Calculated properties

When grain boundary diffusion of Mg along the Σ5 (310)[001] symmetric tilt grain boundary in fcc Rh is calculated with RPBE (remark: the same calculation in r2SCAN missed its lab check), the E(substitutional Mg) − E(most stable Mg state there) is 0.00 eV, the energy of the Mg_Rh–v_Rh pair above the most favourable Mg configuration there is 1.09 eV and the interstitial or interstitialcy Mg defect energy, with the most stable Mg state there as zero is 0.87 eV. We ran r²SCAN+rVV10//rev-vdW-DF2 on the surface reaction SiH<sub>3</sub>Cl* → SiH<sub>2</sub>Cl* + H* on silicon-terminated Mo<sub>3</sub>Si(110) precovered with 3.0 CO/nm² (in-plane cell area 1.35 nm²) (remark: not checked against measurements) and found that its Δ<sub>r</sub>E for separately adsorbed species is 0.22 eV. We ran r²SCAN with HSE06 band edges on interstitial Ag in BN (F-43m) (remark: a lower state may be missing; not converged with the cell's size; the guest may have taken a host atom's site; such peaks were too low in GaN) and found that its PL peak position for radiative hole capture by the -1 charge state is 2.43 eV. When the etch step (*Si)2SiF2 + Cl2(g) → (*Si)SiClF2 + *SiCl (Cl2 breaking the Si-Si back bond; once the site has reacted with 1 F2) on silicon (100) surface in the 2×1 reconstruction with one fluorine atom at each end of every dimer (simulation cell of 1.18 nm²) is calculated with HSE06-D3(BJ)//r²SCAN+rVV10 (remark: its k-points omit Γ, so the gap may be too wide; the molecule's second half may instead land elsewhere or escape), the calculated band gap of the thin slab with adsorbed products, including surface states is 2.06 eV. We ran PBEsol on HSE06 geometries on interstitial Mo in wurtzite GaN (P63mc) (charge +2, spin 1, about Cs symmetry, nucleus: Ga with 4 N at 1.91 to 1.99 Å, 3.87 Å from the atom with the most spin, mean of 2 alike) (remark: the isotropic part lacks core polarization) and found that its ⁶⁹Ga isotropic hyperfine coupling is 9.68 MHz and its anisotropic part (A∥ − a<sub>iso</sub>)/2 of the ⁶⁹Ga hyperfine interaction is 0.58 MHz. When an O atom (bonded to 2 In and 1 Ga at 1.83 to 2.15 Å) in a-In-Ga-O (cation ratio In:Ga = 3:1) (pristine structure from quench run 5) is calculated with HSE06 on r²SCAN geometries (remark: such values missed their lab check; a learned potential made the glass), the electric quadrupole coupling constant C_Q of the O-17 nucleus is 5.65 MHz. We ran r²SCAN+rVV10 on the reaction H* + H* → H2(g) (recombinative desorption) at two bonded surface atoms (In-H and N-H) on otherwise clean GaN(10-10) (1.32 nm² cell) (remark: not checked against measurements) and found that its reaction energy to the separated products is 2.27 eV. We ran LDA on r²SCAN+rVV10 geometries on a shorted FeCAP made of (001)-oriented Pca21 ZrO<sub>2</sub> and (111)-oriented, vanadium-terminated VN electrodes (8 cation layers thick, VN (NaCl structure) strained to the film's in-plane lattice, single-domain state, abrupt interfaces, polarization zero at cubic fluorite) (remark: the same calculation in r2SCAN+rVV10 missed its lab check; the electrode is strained by up to 5.0%; includes any change in the interface's bonding) and found that its Φ<sub>n</sub>(P away from electrode) − Φ<sub>n</sub>(P toward electrode) is -0.38 eV. We ran ωB97X-D3(BJ) on the gas-phase protolysis Pt(CH3)CpF2 + HF → PtCpF3 + CH4 and found that its first reactant's reacting Pt–C bond length is 2.04 Å, its Mayer bond order of the reacting Pt-C bond in the first reactant is 0.91, its q<sub>Hirshfeld</sub>(Pt) in the first reactant is 0.59 e, its bond distance d(H–F) (reactant 2, reacting bond) is 0.93 Å and its Mayer bond order in reactant 2 of the H–F bond involved in the reaction is 0.97. We ran RPBE//rev-vdW-DF2 on the elementary step Mo(C<sub>6</sub>H<sub>6</sub>)<sub>2</sub>* + * → Mo(C<sub>6</sub>H<sub>6</sub>)* + C<sub>6</sub>H<sub>6</sub>* on Mo(321) (remark: an adsorbate's ring lies on the surface, and has nearly left its metal; close to its periodic image, so may depend on the cell's size; the barrier may be too low, as DFT didn't follow the whole path; DFT didn't follow the whole path; an earlier saddle may be higher) and found that its E<sub>a</sub> from the adsorbed reactant is 0.27 eV. We ran r²SCAN+rVV10 on a supported Co_3 cluster on a single layer of MoTe<sub>2</sub> (most stable isomer not lying flat on the surface) and found that its r<sub>min</sub>(Co-Co) within the cluster is 2.23 Å, its nearest-neighbour distance to surface Te is 2.40 Å, its sum of the Bader charges of the cluster atoms is 0.19 e, its μ<sub>spin</sub>(cluster), Hirshfeld is 5.1 μ_B and its metal–support adhesion energy of the whole cluster, with the free cluster held in its adsorbed shape (positive if bound) is 2.99 eV. We ran DFT-r2SCAN on an In atom (with a share of the trapped electrons; neighbours O at 2.16, 2.20, 2.22 and 2.22 Å; nearest metal In at 2.87 Å; 2.96 Å from the defect) at an O vacancy holding one H (charge -1; as H on metal; the missing O was bonded to 1 In and 2 Ga; nearest metals Ga at 1.8 Å, In at 2.1 Å, Ga at 2.4 Å, In at 3.0 Å and Ga at 3.6 Å) in a-In-Ga-O (cation ratio In:Ga = 1:2) (remark: not checked against measurements; a learned potential made the glass; it may ionize in a larger cell; metals trap two of the electrons, and in HSE06 such forms are almost never as stable as charge +1; without the cell's charged background, about 0.2 eV higher per unit of positive charge; with the core hole its sign may differ) and found that its initial-state In 1s core-level binding energy shift relative to the In average in the defect-free film is 0.08 eV and its In 1s binding energy shift in the initial-state approximation, relative to the same atom without the defect is -0.46 eV. When an ordered monolayer of the carboxylic acid C13H23F3O2 (R-COOH → RCOO* + ½ H2, R = 12,12,12-trifluorododecyl) on clean W(110) (molecular coverage 4.72 nm⁻², 1 per periodic cell) is calculated with BEEF-vdW on rev-vdW-DF2 geometries (remark: not checked against measurements), the work function of the bare surface is 5.07 eV. We ran r²SCAN+rVV10 on a Ti atom (bonded to 4 N, and to As of the surface) of intact adsorbed Ti(NMe2)4 on bare GaAs(110) (coverage 0.74 per nm²) and found that its smallest bonded Ti–N distance is 1.88 Å, its d<sub>max</sub>(Ti–N) is 2.14 Å, its d(Ti–As_surf) is 2.87 Å and its height above the topmost non-hydrogen atom of the adsorbate-free surface is 2.3 Å. We ran LAK on r²SCAN geometries on an O atom (bonded to 1 In and 3 Zn; 3.33 Å from the defect) at interstitial H (charge -1; as a hydroxyl; nearest metals Zn at 2.4 Å, Zn at 2.5 Å, Zn at 2.6 Å, Zn at 2.8 Å and In at 3.3 Å) in a-In-Zn-O (cation ratio In:Zn = 1:1) (remark: such values missed their lab check; a learned potential made the glass; it may ionize in a larger cell; metals trap two of the electrons, and in HSE06 such forms are almost never as stable as charge +1) and found that its electric quadrupole coupling constant C_Q of the O-17 nucleus is 2.94 MHz. We ran rev-vdW-DF2 on the dissociation of acac* to CH<sub>3</sub>CCHC(CH<sub>3</sub>)O* + O* on the NiAl(100) surface with Al termination (acac: acetylacetonate) (remark: this method missed its lab check) and found that its E<sub>a</sub> from the adsorbed reactant is 0.25 eV. When an O atom (bonded to 1 In, 1 Ga and 1 Zn; to 1 In, 1 Ga and 2 Zn without the defect; 3.16 Å from the defect) at an O vacancy with one H 4.8 Å away (charge -1; as H on metal; the missing O was bonded to 1 In and 2 Zn; the metals nearest to the vacant site are In at 1.4 Å, Zn at 2.0 Å, Zn at 2.5 Å, Zn at 3.1 Å and Zn at 3.3 Å) in amorphous In-Ga-Zn-O (In:Ga:Zn = 1:1:2) is calculated with LAK on r²SCAN geometries (remark: such values missed their lab check; a learned potential made the glass; metals trap two of the electrons, and in HSE06 such forms are almost never as stable as charge +1), the electric quadrupole coupling constant C_Q of the O-17 nucleus is -4.94 MHz. We ran rev-vdW-DF2 on the reaction Ni(CH2CHCH2)(Cp)* → Ni(Cp)* + CH2CHCH2* on Si-terminated NiSi2(111) precovered with 5.2 I per nm² (in-plane cell area 1.15 nm²) (remark: this method missed its lab check on clean surfaces' barriers; it binds differently on the clean surface) and found that its ΔE<sub>TS</sub> relative to the clean surface (gas-phase reference for both) is 1.08 eV. When intermetallic TaAl<sub>3</sub> (No. 139) (D022, uniaxial [001] tension under a fixed hydrostatic tension of 2 GPa, all other stress components relaxed, stress and strain taken as increments from the hydrostatic state) is calculated with RPBE (remark: past the first instability in r2SCAN), the true tensile stress at 15% strain is 23.3 GPa, the true tensile stress at 17.5% strain is 24.7 GPa, the true tensile stress at 20% strain is 25.6 GPa, the true tensile stress at 22.5% strain is 26.0 GPa, the true tensile stress at 25% strain is 25.9 GPa and the true tensile stress at 27.5% strain is 25.5 GPa. When vanadium (V, which isn't a vacancy) on Mg's site in Mg3CdTe4 (P-43m) (an ordered alloy, in the growth that favours it most, with chemical potentials relative to the elements of -0.25 eV for V and -1.02 eV for Mg) is calculated with r²SCAN+rVV10 with HSE06 band edges (remark: an unsure finite-size correction; not checked against measurements), the formation energy E<sub>f</sub> of the defect with charge +3 for a Fermi level at the top of the valence band is 0.75 eV. When an ordered monolayer of the sulfonic acid C6H6O3S (R-SO3H → RSO3* + ½ H2, R = phenyl) on clean Ta(110) (molecular coverage 4.35 nm⁻², 2 per periodic cell) is calculated with rev-vdW-DF2 (remark: this kind of calculation missed its lab check), the d<sub>SAM</sub> (top uncoated-surface atom to top adsorbate atom, excl. H) is 7.2 Å. We ran r²SCAN+rVV10 on a surface O atom (bonded to Si, and to Al of the adsorbate; accepting an H bond from O; 0.2 Å below the adsorbate-free surface's top heavy atom) beside the adsorbed product of the step O-H* + AlMe3 → O-AlMe2* + CH4 on α-quartz SiO<sub>2</sub>(0001) with a geminal silanol surface concentration of 9.7 × 10¹⁴ cm⁻² (at a coverage of 0.70/nm²) (remark: the product may have lower forms) and found that its O–Si bond length is 1.59 Å, its surface–adsorbate O–Al bond length is 1.77 Å and its H···acceptor distance of the hydrogen bond accepted from O is 2.14 Å. We ran r²SCAN+rVV10 on the band of the antisymmetric Hf-O stretch of O bonded to three Hf and Ti (mixed with the Hf-O stretch of O bonded to Hf and Ti; Ti-O stretch of O bonded to three Hf and Ti; one mode per cell) at the reacting site after the step O-H* + TiCl4 → O-TiCl3* + HCl on hydroxylated monoclinic HfO<sub>2</sub>(-111) slab carrying 2.3 bridging and 2.3 terminal OH groups per square nanometer (in-plane cell area of 1.3 nm²) (remark: not checked against measurements; the product may have lower forms; less sure, as it couples to atoms that were held) and found that its I<sub>IR</sub> per cell (E ⊥ surface) is 0.1 km/mol. When a single iron adatom at a close-packed step of Pt(100) is calculated with transition-state theory on PBEsol with r²SCAN+rVV10's prefactor (remark: the same calculation in r2SCAN+rVV10 missed its lab check on barriers), the hop-over (roll-over) step-descent rate per path at 25 °C is 1e-09 s⁻¹, the hop-over (roll-over) step-descent rate per path at 100 °C is 2.3e-05 s⁻¹, the hop-over (roll-over) step-descent rate per path at 250 °C is 2.1 s⁻¹ and the hop-over (roll-over) step-descent rate per path at 400 °C is 1100 s⁻¹. When a surface Ti atom (bonded to 5 N, and to Cl of the adsorbate; 0.1 Å below the adsorbate-free surface's top heavy atom; one of 3 alike) beside intact adsorbed SiMeCl3 on pristine TiN(100) (at a coverage of 0.86/nm²) is calculated with r²SCAN ΔSCF on r²SCAN+rVV10 geometries (remark: its lab check passed, but had no case like this; its calibration, in a metal, may not carry over; at best metastable, as a reacted form is lower), the Ti 2p3/2 core-level binding energy (CLBE, Fermi-level reference, aligned to one measured peak) is 454.78 eV. When an O atom (bonded to 3 Ga; 3.56 Å from the defect) at interstitial H (charge +1; as a hydroxyl; nearest metals Ga at 2.4 Å, Ga at 2.4 Å, Ga at 2.6 Å, Ga at 2.7 Å and Ga at 3.4 Å) in non-crystalline Ga<sub>2</sub>O<sub>3</sub> is calculated with DFT-r2SCAN (remark: such values missed their lab check; a learned potential made the glass), the electric quadrupole coupling constant C_Q of the O-17 nucleus is -5.31 MHz and the η (EFG) is 0.84. We ran harmonic transition-state theory on rev-vdW-DF2 on the reaction cyclo[C(CH3)(SiCl2)CHCHCHCH]* → (MeCp)* + SiCl2* on Si-terminated HfSi(210) (axes b < c < a) (remark: this method missed its lab check on barriers) and found that its log₁₀ of the forward rate constant k<sub>f</sub> (s⁻¹) at 200 °C is 9.6, its log₁₀ of the forward rate constant k<sub>f</sub> (s⁻¹) at 300 °C is 10.5, its log₁₀ of the forward rate constant k<sub>f</sub> (s⁻¹) at 400 °C is 11.1 and its 300 °C reverse rate constant per site at unit coverages, log10(k/s⁻¹) is 4.3. When Sb on the La site (Sb<sub>La</sub>) in hexagonal La<sub>2</sub>O<sub>3</sub> (No. 164) (net magnetization 1 μB (q = +1), 0 μB (q = 0)) is calculated with HISS (remark: one charge is never the lowest (negative U); such barriers missed their lab check, and real ones can be far lower), the ΔE<sub>b</sub> for electron capture, q = +1 (classical, from potential energy curves along the configuration coordinate) is 0.86 eV and the Marcus electron-capture barrier, q = +1 is 0.91 eV. We ran harmonic transition-state theory on rev-vdW-DF2 on the formation of HCO* and OH* from HCOOH* on ruthenium (0001) precovered with CH<sub>3</sub> at an areal density of 5.9 × 10¹⁴ cm⁻² (in-plane cell area 1.02 nm²) (remark: this method missed its lab check on clean surfaces' barriers; any barrier to entering the layer is left out) and found that its base-10 logarithm of the reaction probability per incident gas molecule at 300 °C, if not blocked by the layer is -1.0. We ran optB86b-vdW on r²SCAN geometries on La in solid solution in cobalt silicide (CoSi<sub>2</sub>) (No. 225) (Δμ<sub>i</sub> ≤ 0 and vacancy E<sub>f</sub> ≥ 0 as the only bounds on the rich limits, no limits from other compounds) (remark: the same calculation in r2SCAN missed its lab check; this route is in doubt) and found that its equilibrium activation energy Q for diffusion via Si vacancies in the Co-rich limit, measured from its lowest-energy site is 1.19 eV and its equilibrium activation energy for diffusion by the Si vacancy mechanism, relative to its most stable site (Si-rich limit) is 1.86 eV. When the vacancy left by removing one Si atom from the Si-terminated (001) surface of MnP-type PdSi (unreconstructed surface, lowest-energy termination) is calculated with DFT-r2SCAN (remark: this method missed its lab check on pure metals' adatoms; its lowest form is 2 × Si vacancy plus Si adatom; a lower path may exist; a lower form of the defect may exist; may depend on the cell's size; may not be converged with the cell's size; this ideal face wouldn't be stable in equilibrium), the migration barrier along [010] is 1.07 eV, the energy barrier for migration parallel to [010] from the lowest metastable minimum on the path is 0.72 eV, the TS energy along [010] relative to the unreconstructed defect is 0.95 eV, the hopping barrier across [010] is 1.21 eV and the E<sub>TS</sub> − E(lowest metastable state) on the migration path across [010] is 1.08 eV. We ran DFT-r2SCAN on Fe migration by the vacancy mechanism in ZrSi2 (Cmcm) (on Zr's site, paired with a vacancy of Zr, axes c < a < b) and found that its Bader charge on Fe at the saddle point is -1.01 e, its local magnetic moment on Fe in the transition state is 0 μ_B, its saddle-point relaxation volume is 1.9 Å³, its minimum Fe-Si distance at the transition state is 2.19 Å and its minimum Fe-Zr distance at the transition state is 2.53 Å.